[MACE-MPA-0 (machine-learned potential)] delafossite YCuO2 (R-3m): Voigt–Reuss–Hill shear modulus = 37.62 GPa, Young's modulus (Voigt–Reuss–Hill average) = 102.1 GPa, elastic modulus C11 = 172.4 GPa, elastic modulus C12 = 69.96 GPa, elastic modulus C13 = 88.49 GPa, elastic modulus C33 = 257.2 GPa